Task: estimate the PBEsol ΔSCF on HSE06 geometries result for a Hf atom (bonded to 6 O at 2.08 to 2.19 Å; 2.2 Å from the defect's centre; 3.5 Å into the orthorhombic Hf0.5Zr0.5O2 from the interface) at an O vacancy (charge +1; spin moment 1 μB; 4.5 Å into the orthorhombic Hf0.5Zr0.5O2 from the interface) in a stack of amorphous SiO2 with an orthorhombic Hf0.5Zr0.5O2(100) overlayer (remark: atoms' shifts narrowly missed their lab check; one small model of the interface; the alloy is an ordered stand-in; includes a move of the unpaired electrons, which photoemission may not show; the frozen core made Hf's shifts 21% too large in test molecules).
Answer: Hf 4f ΔBE, final-state part (with defect minus without, same atom) -0.32 eV

Task: estimate the PBEsol ΔSCF on HSE06 geometries result for a Hf atom (bonded to 6 O at 2.02 to 2.24 Å; 2.1 Å from the defect's centre; 4.0 Å into the monoclinic HfO2 from the interface) at an O vacancy (charge -1; spin moment 1 μB; 2.5 Å into the monoclinic HfO2 from the interface) in a stack of m-HfO2(001) on a-SiO2 (remark: atoms' shifts narrowly missed their lab check; one small model of the interface; includes a move of the unpaired electrons, which photoemission may not show; the frozen core made Hf's shifts 21% too large in test molecules).
Answer: Hf 4f ΔBE, final-state part (with defect minus without, same atom) -0.64 eV